Simulation summary

1. reduced-density amorphous InGaZnO4 (ρ = 5.24 g cm⁻³), O atom (bonded to 2 Ga and 1 Zn; 2.69 Å from the defect) at an O vacancy (charge +2; the missing O was bonded to 1 Ga and 2 Zn; nearest metals Zn at 2.1 Å, Zn at 3.1 Å, Zn at 3.3 Å, Zn at 3.4 Å and In at 3.4 Å): HSE06 on r2SCAN geometries (remark: such values missed their lab check; a learned potential made the glass; includes a lasting rearrangement of the glass) ¹⁷O quadrupolar coupling constant C_Q 5.10 MHz
2. amorphous SiO2 film surface with an areal OH density of 4.1/nm², reaction O-H* + RuCpEt(CO)2 → O-Ru(C5H5)(CO)2* + C2H6 (RuCpEt(CO)2 = dicarbonyl(cyclopentadienyl)(ethyl)ruthenium), A = 1.45 nm² per cell: HSE06-D3(BJ)//r2SCAN+rVV10 (remark: not checked against measurements; one patch of a glass that a learned potential made; the slab has a lower form) final-state energy with products adsorbed, relative to reactants at infinite separation -1.46 eV, ΔE, separated reactants → separated products -1.27 eV, byproduct desorption energy, E_des 0.19 eV